HSE06 on r²SCAN geometries run on amorphous InZnO_x (In/Zn = 5/1), In atom (bonded to 6 O; 2.60 Å from the defect) at interstitial H (charge -1; as a hydroxyl; nearest metals In at 2.6 Å, In at 2.8 Å, In at 2.8 Å, In at 2.8 Å and In at 2.8 Å) (remark: such values missed their lab check, which had only other elements; a learned potential made the glass; it may ionize in a larger cell; metals trap two of the electrons, and in HSE06 such forms are almost never as stable as charge +1; includes a lasting rearrangement of the glass; the sign means little, as η is near 1) finished: C_Q (e²qQ/h) of ¹¹⁵In = 225 MHz
GGA-PBEsol run on cubic boron nitride, beryllium at the boron position complexed with a boron monovacancy, ground-state configuration along the migration path (remark: the pair may not be bound; not checked against measurements) finished: lowest principal elastic dipole moment at charge -4 and EF = Ev (positive sign: defect expands the lattice) = 16.5 eV, P2 (principal elastic dipole components ordered P1 ≤ P2 ≤ P3, positive = expansive), q = -4, EF = E_VBM = 16.8 eV, largest principal elastic dipole component, q = -4, Fermi level referenced to and set at the VBM (positive sign for lattice dilation) = 17.0 eV
r²SCAN+rVV10//rev-vdW-DF2 run on CF3CHO on Ir(100) (remark: the same calculation in rev-vdW-DF2 missed its lab check on binding energies) finished: ΔG_ads (harmonic approximation, 200 °C, 10 Pa) = -0.47 eV, ΔG_ads (harmonic approximation, 300 °C, 10 Pa) = -0.18 eV, ΔG_ads (harmonic approximation, 400 °C, 10 Pa) = 0.11 eV
rev-vdW-DF2 run on NO adlayer on Al-terminated tetragonal D0₂₃ ZrAl3(110), 1.47 nm² of surface per periodic cell (remark: not checked against measurements; at best metastable in rev-vdW-DF2) finished: mean adsorption energy per adsorbate at 0.7 per nm² (negative values mean binding) = -3.22 eV, mean adsorption energy per adsorbate at 2.7 per nm² (negative values mean binding) = -3.07 eV
r²SCAN+rVV10 run on Si(100)-(2×1):Cl with one Cl on each dimer atom, etch step (*Si)SiCl3 + Br(g) → *Si• + SiBrCl3(g) (Br• breaking the last Si-Si back bond; once the site has reacted with 2 Cl2), simulation cell with a 1.18 nm² cross-section parallel to the surface (remark: includes the strain of a crowded layer) finished: ΔZPE of activation from the adsorbed state = -0.02 eV
DFT-LDA run on polar Pca2₁ Hf0.5Zr0.5O2 with anion-site N at 3.12% and charge-compensating O vacancies at 1.56% of the O sites, in-plane lattice fixed to the polar phase's (001) plane at -2% biaxial strain, most stable orientation of this phase, one Hf16Zr16O61N2 special quasirandom structure (remark: not checked against measurements) finished: smallest of the three pseudocubic lattice parameters = 4.899 Å, intermediate pseudocubic lattice parameter = 5.090 Å, largest pseudocubic lattice parameter = 5.219 Å
B3LYP-D4/C-PCM run on the first transition state in the aqueous cleavage of the Si-O bond of Si(CH3)(OH)2-OSiH3 (a cluster model of a low-k organosilicate) by water, 6 further explicit waters, in pure water, associative path; at this point: Si-O forms and 2 H transfers finished: silicon–oxygen separation along the bond to the leaving group = 1.830 Å, magnitude of the unstable-mode frequency = 688 1/cm, d(Si–O) of the forming bond = 1.810 Å, angle of the bond being formed to the leaving-group bond = 171 degrees
r²SCAN+rVV10 run on (101)-oriented alpha-cristobalite SiO2 with 4.9 Q3 Si-OH surface sites per nm², band of the C-C stretch of CH3 bonded to C (mixed with the rock of CH3 bonded to C; the higher in wavenumber of 2 such; one mode per cell) at the reacting site before the step O-Hf(NEtMe)(OH)2* + H2O → O-Hf(OH)3* + HNEtMe (earlier: Hf(NEtMe)4 binds at O-H and loses NEtMe as HNEtMe, then H2O replaces the grafted group's NEtMe with OH, releasing HNEtMe (twice)), cell covering 1.6 square nanometres finished: average bond length for the stretching mode = 1.526 Å, k∥ (Cartesian, interatomic, along the bond) = 17.5 eV/Å², assigned motion's contribution to the vibrational band = 30 %
GGA-PBEsol run on Sc-substituted polar orthorhombic Hf0.75Zr0.25O2 with Sc on 12.5% of cation sites and 3.12% of the O sites vacant to compensate it, fully relaxed (zero stress), one Hf21Zr7Sc4O62 SQS realization, single ferroelectric domain, Voigt axes 1 ∥ long lattice vector and 3 ∥ P counted from fluorite (remark: not checked against measurements; functionals disagree widely) finished: piezoelectric strain constant d33 = -0.9 pm/V, piezoelectric strain coefficient d33,f of a laterally clamped film, along c = -1.45 pm/V
ωB97X-D3(BJ) run on gas-phase ligand exchange Cp2WH2 + BCl3 → Cp2W(H)Cl + BHCl2 finished: change in entropy from reactants to products at 298 K and 1 bar = 11.9 J/(mol K), zero-point energy correction to the reaction enthalpy = 3.8 kJ mol⁻¹
r²SCAN run on amorphous In-Ga-Zn oxide (In:Ga:Zn = 3:2:1), O atom (bonded to 1 In, 1 Ga and 1 Zn; 1.77 Å from the defect) at interstitial H (charge +1; as a hydroxyl; nearest metals Ga at 2.5 Å, In at 2.7 Å, Zn at 2.8 Å, Ga at 3.1 Å and In at 3.1 Å) (remark: not checked against measurements; a learned potential made the glass; includes a lasting rearrangement of the glass; without the cell's charged background, about 0.2 eV higher per unit of positive charge; with the core hole its sign may differ) finished: O 1s XPS binding energy shift (initial-state approximation) referenced to the mean of all O sites in the defect-free film = 0.40 eV, initial-state O 1s core-level binding energy shift relative to the same atom in the defect-free structure = 0.51 eV
ωB97X-D3(BJ) run on the transition state of the gas-phase ligand exchange MoO2Cl2 + BBr3 → MoO2BrCl + BBr2Cl, singlet path, step 1 of 2 finished: abs(ν_imag) = 130 1/cm, Hirshfeld charge of the first reactant fragment = 0.05 e
HSE06 at r²SCAN's lattice run on zinc monoselenide (ZnSe), interstitial hydrogen, charge -1, C2v symmetry, local vibrational mode: the 2nd highest of 3 (remark: the structure may be metastable in r2SCAN) finished: harmonic vibrational frequency (64-site supercell, single k-point) = 1064 1/cm
ωB97M-V without VV10//ωB97X-D3(BJ) run on gaseous RhCp(vtms), name: (cyclopentadienyl)(vinyltrimethylsilane)rhodium finished: μ = 0.90 D
ωB97X-D3(BJ) run on gas-phase ligand exchange MgCp2 + Al(CH3)3 → Mg(CH3)Cp + Al(CH3)2Cp finished: change in entropy from reactants to products at 298 K and 1 bar = 17.8 J/(mol K), zero-point energy correction to the reaction enthalpy = -0.1 kJ mol⁻¹
HSE06 on r²SCAN geometries run on amorphous GaZnO_x (Ga/Zn = 1/1), Ga atom (neighbours O at 1.80, 1.80, 1.87 and 1.88 Å; nearest metal Zn at 2.73 Å; 3.31 Å from the defect) at interstitial H (charge +1; as a hydroxyl; nearest metals Zn at 2.4 Å, Zn at 2.4 Å, Zn at 2.6 Å, Ga at 2.7 Å and Zn at 2.7 Å) (remark: such values missed their lab check; a learned potential made the glass; includes a lasting rearrangement of the glass) finished: ⁷¹Ga quadrupolar coupling constant C_Q = -21.4 MHz, quadrupole asymmetry parameter η = 0.21
G0W0@ωB97X-D3(BJ)//ωB97X-D3(BJ) run on gaseous SiF3(NCO), name: trifluoro(isocyanato)silane finished: binding energy of occupied level 7, counted from the highest, with levels of like energy grouped = 18.9 eV, binding energy of occupied level 8, counted from the highest, with levels of like energy grouped = 19.8 eV
ωB97M-V/SMD//B3LYP-D4 with no outer waters and a literature proton hydration energy run on half-reaction [TiOCl3(H2O)2]⁻(aq) + e⁻ ⇌ [TiCl3(OH)2(H2O)]²⁻(aq) (remark: this method missed its lab check; the method's mean absolute error on like measurements is 0.49 V) finished: E° vs SHE = -0.49 V
DD-PBE0 on HSE06 geometries run on gallium mononitride (GaN), beryllium at the gallium position complexed with manganese at the gallium position, charge -1, spin 2, about Cs symmetry, nucleus: Ga with 4 N at 1.95 to 1.96 Å, 3.18 Å from the atom with the most spin finished: ⁶⁹Ga quadrupole coupling constant = 2.98 MHz, Voronoi spin population of the atom = 0.002 electrons
DD-PBE0 on HSE06 geometries run on aluminium nitride (AlN), zirconium at the aluminum position complexed with a nitrogen monovacancy, charge -1, spin 1/2, about Cs symmetry, nucleus: Al with 3 N at 1.91 to 1.95 Å, 2.75 Å from the atom with the most spin finished: e²qQ/h of ²⁷Al = -7.98 MHz, Voronoi spin population of the atom = 0.059 electrons
r²SCAN+rVV10//rev-vdW-DF2 run on reaction Mo(CH3C(CH2)(CH3)N)((CH3)3CN)* → Mo((CH3)3CN)* + CH3C(CH2)(CH3)N* on Mo/Si-terminated tetragonal MoSi2(110) (remark: the same calculation in rev-vdW-DF2 missed its lab check) finished: forward barrier Ea,fwd, referenced to the adsorbed reactant = 1.51 eV
binary-encounter-Bethe (BEB) theory on Hartree-Fock orbitals with an ωB97M-V threshold run on gaseous TiCpMe2, name: (cyclopentadienyl)dimethyltitanium (remark: not checked against measurements) finished: rate coefficient for ionization by electron impact (Maxwell–Boltzmann distribution, k_BT_e = 2 eV) = 8.2e-16 m³/s, rate coefficient for ionization by electron impact (Maxwell–Boltzmann distribution, k_BT_e = 3 eV) = 5.5e-15 m³/s, rate coefficient for ionization by electron impact (Maxwell–Boltzmann distribution, k_BT_e = 5 eV) = 3.1e-14 m³/s
r²SCAN run on substitutional Cu at the Ti site of the Σ5 (310)[001] CSL symmetric tilt boundary in rock-salt TiN, A = 0.57 nm² per solute (remark: not checked against measurements) finished: impurity segregation energy at the most favourable site with respect to a substitutional lattice site in bulk TiN (negative = exothermic) = -0.92 eV
ωB97M-V with measured sublimation enthalpies run on reaction 1/2 [RuCl2(CO)3]2(g) + H2O(g) → Ru(s) + CO2(g) + 2 CO(g) + 2 HCl(g) (remark: this method missed its lab check) finished: ΔH_rxn(298 K) = 1.34 eV
r²SCAN ΔSCF run on W(110)/a-SiO2/W(110) stack with 1.8 extra O atoms per nm², W atom (bonded to 1 O at 2.02 Å and 10 W at 2.67 to 3.21 Å; bonded to the added O; 4.4 Å into the electrode from the electrode's other outer plane) at interstitial O (3.6 Å into the electrode from the electrode's outer plane) in a stack (remark: atoms' shifts narrowly missed their lab check; one small model of the interface; the stack has a lower, rebuilt form) finished: W 4f binding energy shift with respect to the same atom without the defect = 0.21 eV
r²SCAN run on In-Ga-Zn oxide (amorphous, 1:3:2 metal atomic ratio), H atom (neighbours Ga at 1.69 Å (which has 3 O), Ga at 1.73 Å (3 O); nearest O at 2.63 and 2.64 Å) at an O vacancy holding one H (charge 0; as H on metal; the missing O was bonded to 1 In and 2 Ga; nearest metals Ga at 1.8 Å, Ga at 2.0 Å, In at 2.4 Å, Zn at 3.3 Å and In at 3.6 Å) (remark: a learned potential made the glass; this form is never the stable one in HSE06) finished: s-orbital spin population in the atom's PAW sphere = 0.004 electrons
rev-vdW-DF2 run on two-layer SnSSe on PtSe2 heterostructure in the AbC BaC stacking, with S-Sn-Se sequence from the bottom in the top layer, anion positions in capital letters, lowest plane first, strained to remove the lattice mismatch (remark: not checked against measurements; sensitive to the choice of valence shells) finished: total energy minus that of the AbC AcB-stacked structure = -12.00 meV per unit cell, interlayer distance between facing atomic planes = 2.892 Å
r²SCAN+rVV10 run on 6-atom Nb cluster on hydroxylated monoclinic HfO2(-111), with 2.3 terminal OH and 2.3 bridging OH per nm², not reacted with the substrate (remark: this method missed its lab check; rests on an intact structure that is metastable against reacting with the surface; the program warned about an electronic state; the flat form isn't level) finished: energy change on going from the flat-lying to the heaped or upright form = -1.19 eV
LAK ΔSCF on r²SCAN geometries run on amorphous In-Ga oxide (In:Ga = 1:2), O atom (neighbours Ga at 1.85 Å (which has 4 O), In at 2.17 Å (6 O), Ga at 2.21 Å (5 O), In at 2.28 Å (6 O); 3.78 Å from the defect) at an O vacancy holding one H (charge +1; as H on metal; the missing O was bonded to 3 Ga; nearest metals Ga at 1.9 Å, Ga at 2.3 Å, Ga at 2.7 Å, Ga at 2.9 Å and Ga at 2.9 Å) (remark: not checked against measurements; a learned potential made the glass; without the cell's charged background, about 0.2 eV higher per unit of positive charge) finished: ΔBE(O 1s) relative to the O mean in the defect-free film = -0.14 eV
DFT-LDA run on Sc-substituted polar orthorhombic HfO2 with Sc on 6.25% of cation sites and 1.56% of the O sites vacant to compensate it, Hf30Sc2O63 SQS (one configuration), (111) film strained biaxially by +1%, collective polarization reversal, o-t-o path (remark: not checked against measurements; the tetragonal structure is distorted) finished: ferroelectric switching barrier = 57.9 meV per formula unit, energy offset of the reversed-polarization state from the starting state, without dopant migration = 6.3 meV per formula unit, c-axis spontaneous polarization, half the polarization change on switching = 50.9 μC/cm2
HSE06 on r²SCAN+rVV10 geometries run on P21/c Hf0.5Zr0.5O2 with S substituting for 1.56% of the anions, zero stress, one Hf16Zr16O63S special quasirandom structure (SQS) (remark: not checked against measurements) finished: computed bandgap energy (counting any defect levels) = 4.52 eV
HISS run on 4H-SiC (P63mc), vanadium (V, which isn't a vacancy) on Si's site next to interstitial H, on the quasi-cubic site of Si, net spin 0 μB at charge +2 and 1 μB at charge +1 (remark: such values missed their lab check) finished: vertical emission energy for radiative electron capture at charge state +2 = 2.59 eV, E_opt (vertical), electron photoionization to the conduction band from charge +1 = 3.63 eV, vertical emission energy for radiative capture of a hole by the defect in charge state +1 = 0.05 eV, vertical photoionisation energy for hole release from charge state +2 = 1.10 eV